Computed values

When the reaction Mo(CH2CHCH)Cp(CO)2* → MoCp(CO)2* + CH2CHCH* on Mo(110) is calculated with r2SCAN+rVV10//rev-vdW-DF2 (remark: this method puts whole depositions too far uphill), the reaction energy (each species adsorbed separately) is -0.70 eV. When the CH₂NC(CH₃)NC* → CH₃CNCH₂* + CN* step on the Ni-terminated (100) facet of δ-Ni₂Si, indexed with b < a < c is calculated with optB88-vdW//rev-vdW-DF2 (remark: not checked against measurements), the reaction energy (each species adsorbed separately) is -0.39 eV. We ran RPBE//rev-vdW-DF2 on the reaction RuO(cod)* → RuO* + cod* on Ru(0001) (cod: 1,5-cyclooctadiene) (remark: this method puts whole depositions too far uphill) and found that its reaction energy (each species adsorbed separately) is 0.69 eV. We ran optB88-vdW//r2SCAN+rVV10 on the reaction O-H* + PCl3 → O-PCl2* + HCl on methylated amorphous SiO2 (a model of SiOCH), with 2.8 Si-CH3 and 1.4 OH per nm² (1.45 nm² cell) (remark: not checked against measurements; one patch of a glass that a learned potential made; the slab may have a lower form) and found that its reaction energy (from the separated reactants to the adsorbed products) is -0.67 eV, its reaction energy (from the separated reactants to the separated products) is -0.32 eV and its desorption energy of the gaseous product is 0.35 eV. We ran optB88-vdW//r2SCAN+rVV10 on the reaction MoO2Cl2 → MoO2Cl2* (between the inhibitors) at a full inhibitor layer of aniline (bound by aniline → C6H6N* + ½ H2; 4.5 per nm²) on pristine (100) surface of TiN (1.78 nm² surface unit cell) (remark: not checked against measurements) and found that its reaction energy (from the separated reactants to the adsorbed products) is -2.42 eV. When the reaction HfI4 → HfI4* (between the inhibitors) at a full inhibitor layer of pyridine (bound by pyridine → C5H4N* + ½ H2; 4.7 per nm²), less one molecule per cell, on bare W(110) (1.48 nm² cell) is calculated with rev-vdW-DF2//r2SCAN+rVV10 (remark: not checked against measurements; the inhibitors move aside, over an unknown barrier), the reaction energy (from the separated reactants to the adsorbed products) is -1.89 eV. We ran rev-vdW-DF2 on cyclo[C(CHC)CCCHCH]* → CCHCHC(C)CHC* on Ir(111) (remark: not checked against measurements) and found that its reaction energy (each species adsorbed separately) is -0.96 eV. When the reaction of Ti(CH₃)₂* with H* to form Ti(CH₃)* and CH₄* on Si-terminated C49-TiSi₂(021) (cell with a < c < b) is calculated with optB88-vdW//rev-vdW-DF2 (remark: this method puts whole depositions too far uphill; a bond is so stretched that an adsorbate may be little more than its pieces), the reaction energy (each species adsorbed separately) is -0.17 eV. When the reaction RhCl(PF3)* → Rh(PF3)* + Cl* on Rh(111) is calculated with r2SCAN+rVV10//rev-vdW-DF2 (remark: this method puts whole depositions too far uphill; the slab's lower magnetic state isn't used), the reaction energy (each species adsorbed separately) is 0.40 eV. When the etch step *Cu + *H → CuH(g) (the Cu is an adatom, and takes H from the terrace) on Cu(111) with 1.1 H per nm² on its terrace (0.88 nm² cell) is calculated with rev-vdW-DF2//r2SCAN+rVV10 (remark: not checked against measurements), the reaction energy (to the separated products) is 2.32 eV. We ran rev-vdW-DF2 on the surface reaction SiHCl_ads → SiH_ads + Cl_ads on NiSi(111), Ni/Si termination (remark: not checked against measurements) and found that its reaction energy (each species adsorbed separately) is -0.93 eV.